Calculated properties

According to DFT-PBEsol, Cs4BrCl3 (Im-3m) has a polycrystalline longitudinal sound velocity of 2.736 km s⁻¹, a v_t (polycrystal) of 1.573 km s⁻¹ and a Debye characteristic temperature from elastic data of 159.0 K.
At the rev-vdW-DF2 level, a neutral Te vacancy (site 2 of 4) in hexagonal GeSb4Te7 (P-3m1) (36-atom cell) shows a mean outward NN displacement Δr around the defect of -0.190 angstrom and a greatest distance moved by any host atom of 0.198 angstrom.
At the MACE-MPA-0 (machine-learned potential) level, the (0001) surface of α-quartz SiO2 (P3121) (16.4 Å film) shows a surface formation energy of 2.18 J m⁻². In experiments on SiO2 (quartz, P3121), the mean surface energy is 0.78 J/m² (powder).
At the DFT (r2SCAN) level, a (0 0 1) slab of AgCu₆ (C2/m, #12) (film 17.2 angstroms in thickness) shows a surface formation energy of 1.91 J m⁻².
At the DFT (r2SCAN) level, Au on the Pt site (AuPt) in PtIn₂ (Fm3̄m, #225) (1 out of 8) shows a substitutional energy of 0.80 eV.
At the DFT (LDA) level, a neutral Sn-on-Ge antisite (SnGe) (next to 2 Si and 2 Sn) in SnSi₂Ge₃ (I4̄m2, #119) (biaxially strained by +1% in the (001) plane, cell of 54 atoms) shows a calculated energy of the lowest unoccupied state relative to the highest occupied state of 0.076 eV.
According to PBE+D3(BJ), Sb on the Mo site (SbMo) in 2H-MoSe₂ (+3% biaxial strain in the (0001) plane, 1/8 doping) has a substitutional energy of 4.05 eV.
According to DFT-PBE, Al₂NP (P3m1, #156) has a mean atomic volume of 15.3 Å^3/atom.
At the PBE+D2 level, Si3Ge3N8 (C2) (remark: doubtful) shows a hole effective mass (harmonic mean over directions) of 1.396 m₀.
According to DFT (LDA), a neutral missing Nb atom (VNb) in ordered Ta₀.₅Nb₀.₅C (R3̄m, #166) (supercell of 28 atoms) has a mean outward NN displacement Δr around the defect of 0.033 angstrom and a greatest distance moved by any host atom of 0.098 angstrom.
At the DFT-PBEsol level, N on the O site (NO) (5-fold site) in YBaCuFeO₅ (P4mm, #99) (5% N-doped) shows a lattice constant a of 3.857 angstrom, a lattice constant c of 7.470 angstrom, an avg. dopant–NN distance of 1.716 angstrom and a relative change in volume per atom of -0.652 %.
At the PBE+D3(BJ) level, a (112̄0) slab of Ga₃PAsSb (P3m1, #156) (film 4.1 angstroms in thickness) shows a CBM depth below vacuum of 3.47 eV.
At the DFT-PBEsol level, CoNiAl₂ (P4/mmm, #123) shows a lattice constant a of 2.828 angstrom, a lattice constant c of 5.752 angstrom, a theoretical density of 6.195 g/cm³, an average nearest-neighbor distance ⟨d_NN⟩ of 2.457 angstrom and a shortest interatomic distance d_min of 2.451 angstrom.
According to DFT-PBE, a (110)-oriented film of Na₂Te (thickness of about 8 Å, with substitution of the outermost Na by K) has a CBM depth below vacuum of 1.77 eV.
According to DFT (r2SCAN), a (1 0 0) slab of AlTaO₄ (C2/m, #12) (film 17.4 angstroms in thickness) has an average nearest-neighbor distance ⟨d_NN⟩ of 1.861 angstrom, a distance between the top and bottom atomic planes of the slab of 15.98 angstrom and a shortest interatomic distance d_min of 1.790 angstrom.
According to DFT-PBEsol, Li₆VBr₈ (Fm3̄m, #225) (remark: doubtful: it includes the strain energy of another functional's geometry) has an E_form of -1.53 eV atom⁻¹.